## Rb2CrCl4 (I4/mmm), (100) face, 5.0-Å-thick slab
HSE12s results
magnetization M: 0.57 μB/atom

## TaTi2O6 (P42/mnm), (001) face, 4.5-Å-thick slab
BLYP results
magnetization M: 0.11 μB/atom

## Fe2Pd8Au, (001) film, slab thickness of about 12 Å, indexed in the ordered cell, Pd atoms nearest the surface replaced with Cu
DFT-PBEsol results
magnetization M: 0.78 μB/atom

## FeNi4 (C2/m)
DFT-PBEsol results
magnetization M: 1.01 μB/atom
lab value: FeNi4 (fcc, Fm-3m): saturation moment per atom = 1 μB (0 K)

## Co2AgCu (R3m)
DFT (r2SCAN) results
magnetization M: 0.92 μB/atom

## ScTiCu4Ga2 (P4/mmm)
EV93 results
magnetization M: 0.10 μB/atom

## Mg2VI6 (C2/m)
HSE06+D3(BJ) results
magnetization M: 0.33 μB/atom

## Cs4RhO4 (I4/m), (100) face, 12.9-Å-thick slab
sX-LDA results
remark: not the ground state
magnetization M: 0.33 μB/atom

## Fe2Pt2Ni5 (C2/m)
r²SCAN+rVV10 results
magnetization M: 1.17 μB/atom

## BaOsF6 (R-3)
hybrid DFT (HSE06) results
magnetization M: 0.25 μB/atom

## Mn3Rh2Pt (P-3m1), (10-10) face, 11.1-Å-thick slab
DFT (r2SCAN) results
magnetization M: 2.37 μB/atom

## MoCo3Ni4 (I4/mmm), (100) face, 3.5-Å-thick slab
DFT (r2SCAN) results
magnetization M: 0.93 μB/atom

## Li2ReBr6 (P-31m)
DFT (r2SCAN) results
remark: not the ground state
magnetization M: 0.33 μB/atom

## TiNi4Al5 (P4/mmm), (110) surface, 4.0 Å film
r²SCAN+rVV10 results
magnetization M: 0.06 μB/atom

## Ti2IrCo2NiAl2 (P-4m2)
N12 results
magnetization M: 0.10 μB/atom

## Y2Mn3FeGe4 (C222)
v2-sregTM results
magnetization M: 0.75 μB/atom

## SrMn2F6 (P-31m), (10-11) face, 7.0-Å-thick slab
DFT (r2SCAN) results
magnetization M: 1.11 μB/atom

## PuNiC2 (Amm2)
rVV10 results
magnetization M: 1.34 μB/atom

## CoPt3Cu3 (R3m)
DFT-PBEsol results
magnetization M: 0.24 μB/atom

## MnFe3Ni2 (C2/m), (001) face, 5.2-Å-thick slab
DFT (r2SCAN) results
magnetization M: 2.37 μB/atom

## NbCo2Ga (Fm-3m), (110) surface, 8.3 Å film
DFT (r2SCAN) results
magnetization M: 0.39 μB/atom

## Cs2Ag2CrTe4 (C2/m)
AM05 results
magnetization M: 0.31 μB/atom

## MnNiS4 (C2/m), sheet, number of layers: 2
PBEsol+SOC results
magnetization M: 0.45 μB/atom

## ErCoSi2 (Cmcm)
rVV10+U results
magnetization M: 0.76 μB/atom

## MnCu4In (P63mc), (10-10) face, 12.7-Å-thick slab
DFT (r2SCAN) results
magnetization M: 0.71 μB/atom

## MnS2 (P63mc), sheet, number of layers: 2
r²SCAN+rVV10 results
magnetization M: 1.00 μB/atom

## MnCo4Pd (P2/m), (110) face, 4.4-Å-thick slab
hybrid DFT (HSE06) results
magnetization M: 2.04 μB/atom

## V3InO6 (R3)
hybrid DFT (HSE06) results
magnetization M: 0.60 μB/atom

## MnRhNiAl (F-43m), (110) face, 6.2-Å-thick slab
TM results
magnetization M: 1.12 μB/atom

## Li14Mn2O9 (P-3)
hybrid DFT (HSE06) results
magnetization M: 0.40 μB/atom

## Fe2PtPdNi2 (P4/mmm)
HISS results
remark: doubtful: the cells may be in different spin or electronic states, so their differences needn't come from the stated change
magnetization M: 1.50 μB/atom

## TaWIr3Co3 (Amm2)
hybrid DFT (HSE06) results
magnetization M: 0.40 μB/atom